Compound, Symmetry, System, Theory, Result
AlGaNP, R3m, -, GGA-PBEsol, unit cell dimension a 3.501 Å; lattice constant c 17.45 Å
tetragonal Zr2AlN3, "I4/mmm, No. 139", -, GGA-PBEsol, unit cell dimension a 3.134 Å; lattice constant c 13.30 Å; density ρ 6.393 g/cc; average nearest-neighbor distance 2.115 Å; minimum interatomic distance 2.011 Å
Ga4AlP5, Imm2, -, r²SCAN, unit cell dimension a 3.860 Å; b-axis length 19.30 Å; lattice constant c 5.456 Å
GeSb2Se2Te2, -, ultrathin sheet, rVV10, unit cell dimension a 4.180 Å; out-of-plane distance between the outermost atoms 11.00 Å
TiSb2, -, "(101) film, about 11 Å thick", GGA-PBEsol, unit cell dimension a 6.638 Å; b-axis length 8.754 Å; average nearest-neighbor distance 2.791 Å; out-of-plane distance between the outermost atoms 9.401 Å
monoclinic Ga3Al3N5As, "Cm, No. 8", -, GGA-PBE, unit cell dimension a 12.33 Å; b-axis length 3.298 Å; lattice constant c 7.877 Å; conventional unit cell angle β 105.7 deg
monoclinic Sb2SeTe2, "Pm, No. 6", -, PBE+D3(BJ), unit cell dimension a 7.257 Å; b-axis length 4.192 Å; lattice constant c 10.06 Å; density ρ 6.457 g/cc; average nearest-neighbor distance 2.946 Å; conventional unit cell angle β 103.9 deg
cubic ordered Cd0.5Zn0.5In2O4, "F-43m, No. 216", "N dopant on an O site (next to 1 Cd and 3 In), 12.5% N substitution", GGA-PBEsol, unit cell dimension a 9.099 Å; average distance from the dopant site to its 4 nearest neighbors 2.158 Å; relative change in volume per atom 0.690 %
rhombohedral AuCuSn2, "R3, No. 146", "Zn dopant on an Au site (site 1 of 3), 1 out of 6", GGA-PBEsol, unit cell dimension a 7.373 Å; lattice constant c 15.55 Å; average distance from the dopant site to its 8 nearest neighbors 2.737 Å; relative change in volume per atom -0.575 %
rhombohedral ordered In0.6Al0.4As0.4Sb0.6, "R3m, No. 160", -, GGA-PBE, unit cell dimension a 4.444 Å; lattice constant c 54.54 Å; density ρ 4.880 g/cc; average nearest-neighbor distance 2.666 Å; minimum interatomic distance 2.481 Å
monoclinic calcium disilicide, "C2/m, No. 12", "Sr dopant on a Ca site, 1 out of 12", r²SCAN, unit cell dimension a 6.656 Å; b-axis length 3.843 Å; lattice constant c 5.759 Å; average distance from the dopant site to its 8 nearest neighbors 3.155 Å; relative change in volume per atom 0.972 %
Zr3CN2, I4/mmm, "O substituting for N, 25% O", r²SCAN, unit cell dimension a 3.268 Å; lattice constant c 13.94 Å; average distance from the dopant site to its 6 nearest neighbors 2.343 Å; relative change in volume per atom -0.033 %